Q: What does r2SCAN meta-GGA give for Sc₃NbO in Pm3̄m?
A: The density is 4.66 g/cm^3, the energy above the convex hull of competing phases is 127 meV per atom, the cohesive energy is 5.43 eV/atom and the density of states at the Fermi level is 0.88 per eV per atom.

Task: estimate the r2SCAN meta-GGA result for MgIrO₄ in P2/c.
Answer: density 7.18 g/cm^3, energy above the convex hull of competing phases 51 meV per atom and cohesive energy 4.82 eV/atom

Q: What does r2SCAN meta-GGA give for cubic boron nitride?
A: The density is 3.50 g/cm^3, the energy above the convex hull of competing phases is 59 meV per atom and the cohesive energy is 6.81 eV/atom.
Measurements on it find a density of 3.48 g/cm³ (cubic, theoretical full density) and a cohesive energy of 309 kcal/mol (cubic, four-coordinate structure).

Task: estimate the r2SCAN meta-GGA result for Mn8Rh in I4/mmm.
Answer: density 7.07 g/cm^3, energy above the convex hull of competing phases 25 meV per atom, cohesive energy 3.60 eV/atom and density of states at the Fermi level 0.45 per eV per atom

Task: estimate the r2SCAN meta-GGA result for Fe₂Pt₃Al in P4/mmm.
Answer: density 14.29 g/cm^3, energy above the convex hull of competing phases 13 meV per atom, cohesive energy 5.57 eV/atom and density of states at the Fermi level 0.36 per eV per atom

Q: What does r2SCAN+rVV10 give for Mg₃TeSe₂ in Cmc2₁?
A: The density is 3.51 g/cm^3, the energy above the convex hull of competing phases is 20 meV per atom and the cohesive energy is 3.53 eV/atom.

Task: estimate the r2SCAN meta-GGA result for MnCo₃Ge₂ in Pmma.
Answer: density 8.67 g/cm^3, energy above the convex hull of competing phases 182 meV per atom, cohesive energy 4.23 eV/atom and density of states at the Fermi level 0.47 per eV per atom

Q: What does r2SCAN meta-GGA give for AgCd₂InSe₄ in I4̄2m?
A: The density is 5.57 g/cm^3, the energy above the convex hull of competing phases is 1 meV per atom and the cohesive energy is 2.84 eV/atom.

Task: estimate the r2SCAN+rVV10 result for Zn2SiSe4 in I-42m.
Answer: density 4.79 g/cm^3, energy above the convex hull of competing phases 5 meV per atom and cohesive energy 3.40 eV/atom

Task: estimate the r2SCAN meta-GGA result for ZnGa₂GeN₄ in Pmn2₁.
Answer: density 6.10 g/cm^3, energy above the convex hull of competing phases -1 meV per atom and cohesive energy 4.27 eV/atom

Q: What does r2SCAN meta-GGA give for luzonite Ga3AlAs4 in P-43m?
A: The density is 4.88 g/cm^3, the energy above the convex hull of competing phases is 3 meV per atom and the cohesive energy is 3.44 eV/atom.

Task: estimate the r2SCAN+rVV10 result for Ba2PbCeO6 in P21/c.
Answer: density 7.33 g/cm^3, energy above the convex hull of competing phases -11 meV per atom and cohesive energy 5.66 eV/atom

Q: What does rev-vdW-DF2 give for Ga₅As₃Te₃ in Pc?
A: The density is 5.39 g/cm^3 and the energy above the convex hull of competing phases is 9 meV per atom.

Q: What does r2SCAN meta-GGA give for Pd₁₃Te₂ in C2/m?
A: The density is 11.49 g/cm^3, the energy above the convex hull of competing phases is 20 meV per atom, the cohesive energy is 4.00 eV/atom and the density of states at the Fermi level is 0.64 per eV per atom.

Q: What does r2SCAN+rVV10 give for Hg₃TeS₂ in Fdd2?
A: The density is 7.74 g/cm^3, the energy above the convex hull of competing phases is 45 meV per atom and the cohesive energy is 1.98 eV/atom.

Q: What does r2SCAN meta-GGA give for CuAu-type NiPt?
A: The density is 16.06 g/cm^3, the energy above the convex hull of competing phases is -14 meV per atom, the cohesive energy is 5.27 eV/atom and the density of states at the Fermi level is 1.00 per eV per atom.